First-principles data

At the r2SCAN meta-GGA level, tetragonal Ba4LaO4 (I4/m, #87) shows a formation enthalpy of -2.43 eV per atom. According to r2SCAN+rVV10, orthorhombic BeGeN2 (Pna2_1, #33) has a formation enthalpy of -0.83 eV per atom. At the r2SCAN+U level, Li3CrF6 (R3) shows a formation enthalpy of -3.15 eV per atom. According to r2SCAN meta-GGA, AlGe2AsO8 (Immm) has a formation enthalpy of -1.98 eV per atom. According to r2SCAN meta-GGA, tetragonal HfSiTa (P4/nmm, #129) has a formation enthalpy of -0.70 eV per atom. At the r2SCAN+rVV10 level, tetragonal AlCuTe4Zn2 (I-4, #82) shows a formation enthalpy of -0.46 eV per atom. According to r2SCAN meta-GGA, BC2N (R3m) has a formation enthalpy of -0.41 eV per atom. According to r2SCAN meta-GGA, triclinic La2Ni2O12PbRu2Sr (P1, #1) has a formation enthalpy of -2.09 eV per atom. At the r2SCAN meta-GGA level, orthorhombic AgCa2N (Cmcm, #63) shows a formation enthalpy of -0.71 eV per atom. According to HSE06+D3, Bi4Se3 (R-3m) has a formation enthalpy of -0.29 eV per atom. At the r2SCAN meta-GGA level, orthorhombic AuCaGa (Pnma, #62) shows a formation enthalpy of -0.77 eV per atom. At the HSE06 hybrid DFT level, trigonal In2O9Sc4 (P321, #150) shows a formation enthalpy of -2.99 eV per atom. At the r2SCAN meta-GGA level, monoclinic C10Mo4Sc4TaTi (P2/m, #10) shows a formation enthalpy of -0.56 eV per atom. At the r2SCAN+U level, monoclinic Ge3Mn2O8 (C2/m, #12) shows a formation enthalpy of -1.97 eV per atom. According to r2SCAN+U, trigonal Mg4O5V (P-3m1, #164) has a formation enthalpy of -2.86 eV per atom. According to r2SCAN+rVV10, PbAs2O6 (P-31m) has a formation enthalpy of -1.45 eV per atom. At the rev-vdW-DF2 level, trigonal Ba5BiC6H6TeIF10 (P3, #143) shows a formation enthalpy of -2.07 eV per atom. At the r2SCAN meta-GGA level, Y2Zr3O9 (P-1) shows a formation enthalpy of -3.80 eV per atom. At the r2SCAN meta-GGA level, orthorhombic AgCoO4Pt (Imma, #74) shows a formation enthalpy of -0.78 eV per atom. At the r2SCAN meta-GGA level, orthorhombic Be5Si3Ti4 (Pmn2_1, #31) shows a formation enthalpy of -0.51 eV per atom. At the r2SCAN meta-GGA level, monoclinic AgNa2PS4 (P2_1, #4) shows a formation enthalpy of -0.77 eV per atom. At the r2SCAN meta-GGA level, hexagonal BaCdOS (P6_3mc, #186) shows a formation enthalpy of -1.90 eV per atom. According to r2SCAN+rVV10, rhombohedral BiNaSeTe (R3m, #160) has a formation enthalpy of -0.75 eV per atom. According to DFT (PBEsol), monoclinic O9Ti5 (C2/m, #12) has a formation enthalpy of -3.07 eV per atom. Measurements on O9Ti5 (P-1) find a formation enthalpy of -4319.5 kJ/mol (298 K). According to r2SCAN+rVV10, monoclinic Ga2InSSe3 (Cc, #9) has a formation enthalpy of -0.68 eV per atom. At the r2SCAN meta-GGA level, rhombohedral C2LiMgNbO3Ti2 (R3m, #160) shows a formation enthalpy of -2.04 eV per atom. At the r2SCAN meta-GGA level, cubic CdNb6Si (F4_132, #210) shows a formation enthalpy of -0.15 eV per atom. According to r2SCAN+U, Ba2CuWO6 (C2/m) has a formation enthalpy of -2.47 eV per atom. At the r2SCAN meta-GGA level, cubic Pt2SbSn3 (Pn-3m, #224) shows a formation enthalpy of -0.36 eV per atom. According to r2SCAN+U, tetragonal Ba4FeO12Sb2Sr (I4/mmm, #139) has a formation enthalpy of -2.44 eV per atom. At the r2SCAN+rVV10 level, RbGe (P-43n) shows a formation enthalpy of -0.28 eV per atom. At the r2SCANh level, TlTaO3 (Pm-3m) shows a formation enthalpy of -2.38 eV per atom.